Simulation summary

## gallium arsenide (GaAs) in No. 216, [110] compression with full transverse and shear relaxation
DFT (PBEsol) results
true compressive stress (at 0.8% compressive strain): 0.93 GPa
true compressive stress (at 2% compressive strain): 2.37 GPa
true compressive stress (at 4% compressive strain): 4.96 GPa
true compressive stress (at 6% compressive strain): 7.81 GPa
true compressive stress (at 8% compressive strain): 10.9 GPa
true compressive stress (at 10% compressive strain): 14.1 GPa

## nickel monoaluminide (NiAl) in No. 221, [111] compression with full transverse and shear relaxation
DFT (r2SCAN) results
true compressive stress (at 0.8% compressive strain): 2.65 GPa
true compressive stress (at 2% compressive strain): 7.02 GPa
true compressive stress (at 4% compressive strain): 15.6 GPa
true compressive stress (at 6% compressive strain): 25.8 GPa
true compressive stress (at 8% compressive strain): 37.8 GPa
true compressive stress (at 10% compressive strain): 51.8 GPa

## aluminum (Al) in No. 225, [100] compression with full transverse and shear relaxation
DFT (r2SCAN) results
true compressive stress (at 0.8% compressive strain): 0.81 GPa
true compressive stress (at 2% compressive strain): 2.10 GPa
true compressive stress (at 4% compressive strain): 4.30 GPa
true compressive stress (at 6% compressive strain): 6.19 GPa
true compressive stress (at 8% compressive strain): 7.68 GPa
true compressive stress (at 10% compressive strain): 9.09 GPa

## tantalum nitride (TaN) in No. 187, structure type WC, compressive load ∥ [0001], other σij = 0
DFT (r2SCAN) results
remark: past the first instability in r2SCAN
true compressive stress (at 22% compressive strain): 310.5 GPa
true compressive stress (at 24% compressive strain): 350.1 GPa
true compressive stress (at 25% compressive strain): 356.1 GPa
true compressive stress (at 25.5% compressive strain): 352.2 GPa
true compressive stress (at 26% compressive strain): 327.1 GPa

## SiC in P63mc, 4H polytype, in compression along [0001], other stresses relaxed
RPBE results
remark: past the first instability in r2SCAN
true compressive stress (at 24% compressive strain): 85.8 GPa
true compressive stress (at 26% compressive strain): 86.7 GPa
true compressive stress (at 28% compressive strain): 87.4 GPa
true compressive stress (at 30% compressive strain): 88.1 GPa